Calculated properties

Task: estimate the DFT-LDA result for MoN<sub>2</sub>V [P4/mmm] (lattice fixed to that of ZrVN<sub>2</sub>) (remark: doubtful).
Answer: magnetic moment per atom 0.2 μB per atom

Q: What does DFT (PBEsol) give for Co<sub>2</sub>Rh<sub>3</sub>Ru [C2/m] (under biaxial strain of +2.4% in the (001) plane, other dimensions fixed)?
A: The magnetic moment per atom is 0.6 μB per atom.

Task: estimate the DFT-LDA result for CsMnP [P4/nmm] (magnetic moments reversed on every other (110) plane).
Answer: magnetic moment per atom 0.0 μB per atom

Q: What does DFT-LDA give for CFeO<sub>3</sub> [R-3c] (under 5 GPa)?
A: The magnetic moment per atom is 0.8 μB per atom.

Task: estimate the r2SCAN meta-GGA result for AuFeOS [Cmme].
Answer: magnetic moment per atom 0.0 μB per atom

Task: estimate the WC result for AlCoCu [Fmmm].
Answer: magnetic moment per atom 0.4 μB per atom

Q: What does r2SCAN meta-GGA give for Co<sub>8</sub>Cu<sub>2</sub>TaTi [R3m] (-3% uniaxial deformation along [0001]) (remark: doubtful)?
A: The magnetic moment per atom is 0.8 μB per atom.

Q: What does r2SCAN meta-GGA give for F<sub>5</sub>MnRb [Pmc2<sub>1</sub>]?
A: The magnetic moment per atom is 0.4 μB per atom.

Task: estimate the DFT (PBEsol) result for LiDy4MnCd2 [R-3m].
Answer: magnetic moment per atom 2.8 μB per atom

Q: What does DFT (PBEsol) give for MnTe<sub>2</sub>Zn [R-3m] (+0.8% uniaxial deformation along [0001])?
A: The magnetic moment per atom is 0.9 μB per atom.

Q: What does r2SCAN meta-GGA give for CaO<sub>6</sub>PbRu<sub>2</sub> [I-42m]?
A: The magnetic moment per atom is 0.4 μB per atom.

Task: estimate the DFT (PBEsol) result for Ba2RuSnO6 [P4/mmm] (remark: not the ground state; doubtful: the run may have ended in a false, metastable or unconverged electronic or spin state).
Answer: magnetic moment per atom 0.0 μB per atom